Calculated properties

r2SCAN + T-matrix run on InAs, substitutional magnesium on the indium site, charge state -1 (remark: not checked against measurements; the defect's scattering is probably a little low; a charged defect's resonance can depend on the cell's size; the change in the bonds probably reaches beyond the atoms calculated; the host's gap nearly or wholly closes in this functional) finished: lowest resonant phonon-scattering frequency, sharp or broad, from the scattering phase shifts = 2.4 THz
HSE06 (partly with r2SCAN force constants) + T-matrix run on 4H-SiC, substitutional gallium on the carbon site, polytype 4H, h site of the C sublattice, defect charge -1 (remark: not checked against measurements; the defect's scattering is probably a little low; a charged defect's resonance can depend on the cell's size) finished: lowest resonant phonon-scattering frequency, sharp or broad, from the scattering phase shifts = 5.0 THz
HSE06 (partly with r2SCAN force constants) + T-matrix run on AlN, oxygen interstitial defect, q = +1, 1 unpaired spin (remark: not checked against measurements; the defect's scattering is probably a little low; a charged defect's resonance can depend on the cell's size; leaves out scattering by the defect's spin or reorientation) finished: lowest resonant phonon-scattering frequency, sharp or broad, from the scattering phase shifts = 5.8 THz
PBEsol (partly with r2SCAN force constants) + T-matrix run on cubic BN, phosphorus interstitial defect, charge state +3 (remark: not checked against measurements; the defect's scattering is probably a little low; a charged defect's resonance can depend on the cell's size; from a small supercell, whose images affect the defect strongly) finished: lowest resonant phonon-scattering frequency, sharp or broad, from the scattering phase shifts = 9.2 THz
r2SCAN + T-matrix run on AlAs, boron interstitial defect, charge state +1 (remark: not checked against measurements; the defect's scattering is probably a little low; a charged defect's resonance can depend on the cell's size) finished: lowest resonant phonon-scattering frequency, sharp or broad, from the scattering phase shifts = 2.0 THz
PBEsol (partly with r2SCAN force constants) + T-matrix run on C (space group Fd-3m), La on C's site, charge +1 (remark: not checked against measurements; from a small supercell, whose images affect the defect strongly) finished: lowest resonant phonon-scattering frequency, sharp or broad, from the scattering phase shifts = 5.1 THz
HSE06 (partly with r2SCAN force constants) + T-matrix run on Si, substitutional bromine dopant, charge state +1 (remark: not checked against measurements; rough, as its electronic state depends on the k-points) finished: lowest resonant phonon-scattering frequency, sharp or broad, from the scattering phase shifts = 2.0 THz
PBEsol (partly with r2SCAN force constants) + T-matrix run on β-Si3N4, platinum interstitial defect, neutral charge state (remark: not checked against measurements; the change in the bonds probably reaches beyond the atoms calculated; this method makes the pure crystal's conductivity far too high) finished: lowest resonant phonon-scattering frequency, sharp or broad, from the scattering phase shifts = 1.5 THz
HSE06 (partly with r2SCAN force constants) + T-matrix run on ZnInGaO4 (space group R3m, #160), vacant O lattice site, ordered structural model, O site with 3 Ga and 1 Zn nearest neighbors, q = +2 (remark: not checked against measurements; the defect's scattering is probably a little low; a charged defect's resonance can depend on the cell's size; the change in the bonds probably reaches beyond the atoms calculated; the real, disordered material conducts heat much less well; a lower structure may have been missed; this charge state may not be the stable one) finished: lowest resonant phonon-scattering frequency, sharp or broad, from the scattering phase shifts = 3.1 THz
HSE06 (partly with r2SCAN force constants) + T-matrix run on Ge, substitutional molybdenum dopant, neutral defect with 2 unpaired electrons (remark: not checked against measurements; leaves out scattering by the defect's spin or reorientation; from a small supercell, whose images affect the defect strongly) finished: lowest resonant phonon-scattering frequency, sharp or broad, from the scattering phase shifts = 2.0 THz
HSE06 (partly with r2SCAN force constants) + T-matrix run on monoclinic HfO2 (space group P21/c, #14), substitutional tin on the hafnium site, charge state -2 (remark: not checked against measurements; the defect's scattering is probably a little low; a charged defect's resonance can depend on the cell's size; the host's anharmonic force constants fit less well than usual) finished: lowest resonant phonon-scattering frequency, sharp or broad, from the scattering phase shifts = 6.7 THz
PBEsol (partly with r2SCAN force constants) + T-matrix run on sapphire (Al2O3), silicon interstitial defect, charge state +2 (remark: not checked against measurements; the defect's scattering is probably a little low; a charged defect's resonance can depend on the cell's size) finished: lowest resonant phonon-scattering frequency, sharp or broad, from the scattering phase shifts = 4.8 THz
HSE06 (partly with r2SCAN force constants) + T-matrix run on monoclinic Ga2O3, substitutional cerium on the gallium site, charge state +1, on the octahedral gallium site (remark: not checked against measurements; the defect's scattering is probably a little low; a charged defect's resonance can depend on the cell's size) finished: lowest resonant phonon-scattering frequency, sharp or broad, from the scattering phase shifts = 1.8 THz
r2SCAN + T-matrix run on c-BP, hydrogen interstitial defect, charge state +1 (remark: not checked against measurements; rough, as an atom is too loosely held to be harmonic; its structure depends on the supercell's size) finished: lowest resonant phonon-scattering frequency, sharp or broad, from the scattering phase shifts = 3.5 THz
HSE06 (partly with r2SCAN force constants) + T-matrix run on bixbyite In2O3, nickel interstitial defect, charge state +4 (remark: not checked against measurements; the defect's scattering is probably a little low; a charged defect's resonance can depend on the cell's size) finished: lowest resonant phonon-scattering frequency, sharp or broad, from the scattering phase shifts = 2.2 THz
HSE06 (partly with r2SCAN force constants) + T-matrix run on tetragonal rutile SnO2, substitutional yttrium on the tin site, charge state -1 (remark: not checked against measurements; the defect's scattering is probably a little low; a charged defect's resonance can depend on the cell's size) finished: lowest resonant phonon-scattering frequency, sharp or broad, from the scattering phase shifts = 2.9 THz